{"compound": "K2CdGeBr6", "space_group": "R3", "method": "HSE", "calculated smallest direct gap [eV]": 3.10, "calculated SOC-corrected band gap [eV]": 2.44}